Calculated properties

Task: estimate the r2SCAN+rVV10 result for tetragonal Ca<sub>3</sub>BN<sub>3</sub>(110) covered by fcc Al(111).
Answer: shortest interatomic distance across the interface 1.91 Å and potential step due to the interface dipole 2.40 eV

Task: estimate the r2SCAN+rVV10 result for cubic BP(111)B covered by CaFe2O4-type SrIn<sub>2</sub>O<sub>4</sub>(100), lattice match 2.
Answer: work of separation W<sub>sep</sub> 2.97 J/m2, shortest interatomic distance across the interface 1.35 Å and potential step due to the interface dipole -1.88 eV

Q: What does r2SCAN+rVV10 give for SnSb<sub>2</sub>Te<sub>4</sub>/TiNBr bilayer (remark: unreliable, as it has next to no gap)?
A: The binding energy between the layers is 13.0 meV/Å², the interfacial distance is 3.56 Å and the interface dipole barrier is -0.664 eV.

Q: What does r2SCAN+rVV10 give for Pm-3m RuAl(100) on P42/mnm GeO2(100), fit 2?
A: The shortest interatomic distance across the interface is 1.84 Å and the potential step due to the interface dipole is -2.93 eV.

Task: estimate the r2SCAN+rVV10 result for orthorhombic CaCl<sub>2</sub>(010) covered by tetragonal Hf<sub>3</sub>Si<sub>2</sub>(100).
Answer: shortest interatomic distance across the interface 2.46 Å and potential step due to the interface dipole -0.451 eV

Q: What does r2SCAN+rVV10 give for rosiaite-type PbSb<sub>2</sub>O<sub>6</sub>(11-20) covered by fcc Cu(100)?
A: The shortest interatomic distance across the interface is 1.93 Å and the potential step due to the interface dipole is -1.03 eV.

Q: What does r2SCAN+rVV10 give for hexagonal WSe<sub>2</sub>(0001) covered by orthorhombic Au<sub>2</sub>O<sub>3</sub>(100)?
A: The work of separation W<sub>sep</sub> is 0.462 J/m2, the shortest interatomic distance across the interface is 2.88 Å and the potential step due to the interface dipole is 1.11 eV.

Q: What does r2SCAN+rVV10 with HSE06 band edges give for R-3m NaInS2(10-14) on P4mm BaTiO3(100)?
A: The valence band lineup (NaInS<sub>2</sub> measured from BaTiO<sub>3</sub>) is 0.784 eV and the conduction band lineup (NaInS<sub>2</sub> measured from BaTiO<sub>3</sub>) is 0.304 eV.

Q: What does r2SCAN+rVV10 give for cubic ZnS(100) covered by body-centered tetragonal In(110)?
A: The shortest interatomic distance across the interface is 2.60 Å and the potential step due to the interface dipole is -0.101 eV.

Task: estimate the r2SCAN+rVV10 result for trigonal La<sub>2</sub>O<sub>3</sub>(0001) covered by tetragonal FeNi(100) (remark: this method failed a lab check: work of separation).
Answer: work of separation W<sub>sep</sub> 1.83 J/m2

Task: estimate the r2SCAN+rVV10 with HSE06 band edges result for cubic LuMg(110) on rhombohedral Al<sub>6</sub>Ge<sub>5</sub>(10-11) (remark: this method failed a lab check: a barrier's change between two metals on one substrate).
Answer: n-type Schottky barrier 0.436 eV and p-type Schottky barrier 0.371 eV

Task: estimate the r2SCAN+rVV10 with HSE06 band edges result for K(110)/polar orthorhombic hafnia-structured HfO<sub>2</sub>(100).
Answer: n-type Schottky barrier 1.11 eV